Simulation summary

Mn7Se8 in P-4m2 / r2SCAN meta-GGA / energy of formation -0.77 eV/atom
TiTcO4 in I41md / r2SCAN meta-GGA / energy of formation -2.49 eV/atom
Na2Ba2Sr5Si16 in P1 / r2SCAN meta-GGA / energy of formation -0.32 eV/atom
La2TbTiO6 in Cmc21 / r2SCAN+U / energy of formation -3.63 eV/atom
Hf2TiN4 in I-42d / r2SCAN meta-GGA / energy of formation -1.66 eV/atom
GeSi2H in P-1 / r2SCAN meta-GGA / energy of formation 0.04 eV/atom
Li2TaO3 in Pc / r2SCAN meta-GGA / energy of formation -2.65 eV/atom
AuGeN in P21/m / r2SCAN meta-GGA / energy of formation -0.04 eV/atom